First-principles data

Task: estimate the rev-vdW-DF2 result for HCO adsorbed on CH-precovered Ir(111) with 3.9 CH per nm² (1.03 nm² cell).
Answer: shortest C-Ir distance (adsorbate C, surface Ir) 1.95 angstrom, shortest O-Ir distance (adsorbate O, surface Ir) 2.20 angstrom, C–H bond length in the adsorbate 1.11 angstrom and C–O bond length in the adsorbate 1.26 angstrom